First-principles data

crystal & symmetry & case & theory & remark & result \\
\hline
LaMg4Cu & P-62m & r2SCAN structure & r²SCAN + Boltzmann transport with a constant mean free path & not checked against measurements & transverse Lorentz-force magnetoresistance Δρ/ρ (mean over three axes, B × MFP = 100 T nm) 4.4 %; transverse Lorentz-force magnetoresistance Δρ/ρ (mean over three axes, B × MFP = 1000 T nm) 90 %; relative resistivity change from orbital motion in a longitudinal magnetic field, averaged over three axes at Bℓ = 100 T nm 2.4 %; relative resistivity change from orbital motion in a longitudinal magnetic field, averaged over three axes at Bℓ = 1000 T nm 36 % \\
the gas-phase dissociation AlH(NCO) → Al(NCO) + H & - & - & r²SCAN-D4//ωB97X-D3(BJ) & not checked against measurements & 0 K bond dissociation energy 1.82 eV \\
single-layer NbOI$_{2}$ with the NbOI$_{2}$ structure & - & at -2% strain along the metal-oxygen chain axis with the other axis held, relaxed from a polar start & r²SCAN+rVV10 & this method missed its lab check; it has no polar well & polar displacement of the metals along the metal-oxygen chain axis 0.000 Å \\
α-cristobalite SiO2(101) with 4.9 single silanols per nm² & - & etch step (*O)3HfF + HCl(g) → (*O)2HfClF···*OH (HCl adding across the Hf-O back bond; Hf in place of the reacting Si atom), 1.63 nm² cell & transition-state theory on r²SCAN+rVV10 & this method missed its lab check on barriers & decadic logarithm of the barrier-crossing frequency per vacant site in s⁻¹ from the gas at 1 Torr and 600 °C 4.0 \\